Within DFT-PBEsol, CoNiSi4(1 0 1) surface (P4/mmm) (film thickness 9.2 Å) is found to have a work function φ of 5.07 eV. Al incorporated on the Nb sublattice in TaNbS3Se (P3m1) (1 of 4 replaced) was studied in DFT-PBE, where its electronic DOS in a window of about ±0.4 eV centered on the Fermi energy equals 0.557 states/eV per atom.